Simulation summary

Formula; Space group; System; Theory; Result
ScIrGa; Pnma; -; GGA-PBEsol; lowest optical phonon frequency at Γ (imaginary shown as negative) 45.21 cm⁻¹
Nb4VGe3; I4/mcm; (101) facet, film thickness 11.2 Å; HSE12s; work function 4.1 eV